Formula; Space group; System; Method; Remark; Result
bare monoclinic HfO2(-111); -; "C atom (in C4H9O; bonded to 3 H and C; one of 3 alike) of reacted tBuOH (split into C4H9O (on Hf) and H (on O)), coverage 0.76 per nm²"; r2SCAN ΔSCF on r2SCAN+rVV10 geometries; "its lab check passed, but had no case like this; other products may be lower"; EB(C 1s) (adsorbate-free surface E_vac = 0, calibrated to one experimental line) 289.95 eV
subsurface interstitial O in stepped Ir(211); -; the most weakly bound atom of an adsorbed layer of 15.1 O atoms/nm² (11 per cell), with the others left on the surface, most stable site up to 2.15 Å deep; rev-vdW-DF2; -; "maximum displacement of a substrate atom due to all O atoms in the supercell 1.07 Å; substrate distortion energy E_dist per cell from all oxygen atoms combined 6.40 eV"
sapphire (aluminum oxide); -; C_{Al}-Zn_{Al} complex, in its lowest form at each charge; HSE; "the supercell may bias an open shell's anisotropy; its two charges lie on unlike sites or axes; not checked against measurements"; "CTL (+1/0) referenced to the valence band edge, cell volume changed hydrostatically by -1.5% 1.060 eV; CTL (+1/0) referenced to the valence band edge, cell volume changed hydrostatically by +1.5% 1.115 eV; thermodynamic transition level ε(+1/0) relative to the valence band maximum under -2% biaxial strain in the (001) plane 1.035 eV; thermodynamic transition level ε(+1/0) relative to the valence band maximum under +2% biaxial strain in the (001) plane 0.966 eV; ε(+1/0) − E_VBM for the lowest-energy orientation under [100] uniaxial stress at -1% strain 1.075 eV; ε(+1/0) − E_VBM for the lowest-energy orientation under [100] uniaxial stress at +1% strain 1.062 eV"
elementary step CH3OH* → CH3O* + H* on EtCp-covered Ru(10-15) (1.8 EtCp nm⁻²); -; 1.69 nm² cell; r2SCAN+rVV10//rev-vdW-DF2; "the same calculation in rev-vdW-DF2 missed its lab check on clean surfaces' barriers; the clean surface's cell may differ in width"; difference in gas-referenced transition-state energy between the covered and clean surfaces (covered − clean) 0.33 eV
rutile (titania); -; Al_{Ti}-F_{O} complex, charge 0; r²SCAN; -; "Bader charge of one O atom 2.0 Å from the defect center -1.29 e; mean QTAIM charge q(O) of 2 atoms 2.1 Å from the centre of the defect -1.25 e; Bader charge of one O atom 2.2 Å from the defect center -1.27 e; Bader charge of one Ti atom 2.5 Å from the defect center 2.33 e; Bader charge of one O atom 2.8 Å from the defect center -1.28 e; Bader charge of one Ti atom 2.9 Å from the defect center 2.32 e"
germanium; Fd-3m; substitutional Te on the Ge site at a perfect screw dislocation, Burgers vector 1/2⟨110⟩, line along ⟨110⟩, core structure: glide set, reconstructed with a double period, one defect per 16.1 Å of line; r²SCAN; "this method missed its lab check in Si; the clean core has a lower form, which was corrected for"; binding energy to the dislocation in charge state +1 (positive = attractive) 1.07 eV
nickel; Fm-3m; free-standing (110) slab, 1.84 nm thick,, 15 atomic layers, 300 K, current along [001]; GGA-PBEsol; not checked against measurements; "ballistic Landauer conductance per unit width at μ − EF = -0.2 eV 26.8 G₀/nm; ballistic Landauer conductance per unit width at μ − EF = -0.1 eV 29.0 G₀/nm; ballistic Landauer conductance per unit width at μ − EF = +0.1 eV 34.9 G₀/nm; ballistic Landauer conductance per unit width at μ − EF = +0.2 eV 30.3 G₀/nm"
alpha-quartz silicon dioxide; -; Ga_{Si}-Sn_{Si} complex, charge 0, spin 1/2, about C1 symmetry, nucleus: Si with 4 O at 1.59 to 1.62 Å, 3.34 Å from the atom with the most spin; HSE; the isotropic part lacks core polarization; "isotropic part of the ²⁹Si hyperfine tensor 0.88 MHz; anisotropic HF interaction constant b for ²⁹Si (defined by A∥ = a + 2b) -0.39 MHz"
the reaction AlH(CH3)2I* + Cu* → Al(CH3)2I* + CuH* on Al/Cu-terminated θ-CuAl2(101); -; -; harmonic transition-state theory on rev-vdW-DF2; "this method missed its lab check on barriers; a bond is so stretched that an adsorbate may be little more than its pieces; further bonds break past the saddle"; "log10 of the forward reaction rate per site in s⁻¹ at unit coverages and 200 °C 8.8; log10 of the forward reaction rate per site in s⁻¹ at unit coverages and 300 °C 9.6; log10 of the forward reaction rate per site in s⁻¹ at unit coverages and 400 °C 10.2"
the aqueous cleavage of the Si-N bond of SiF3-N(CH3)2 (a cluster model of SiCN) by HF2⁻; -; 3 further explicit waters, etchant at 1 mol/L, associative path; r2SCAN-D4/SMD//B3LYP-D4; "this method missed its lab check; the change with temperature is unreliable; ωB97M-V's Si-N barriers are far below those from measured etch rates"; per-bond log10 TST rate (rate in s⁻¹) for 1 M etchant at T = 80 °C 4.7
niobium mononitride; P-6m2; Mn diffusion via vacancies, on Nb's site, paired with a vacancy of Nb; r²SCAN; this method missed its lab check; Ea for diffusion at constant cv 2.33 eV
a free-standing (100) film of 6 cation layers cut from antipolar orthorhombic (Pbca) ZrO2; -; indexed on a 10.1 × 5.3 × 5.1 Å cell, with 1 HF taken up on each face per 27 Å² cell; HSE06 on r2SCAN+rVV10 geometries; "not checked against measurements; the bare film is only metastable"; ΔE_ads per HF vs. the bare slab (exothermic if negative) -2.170 eV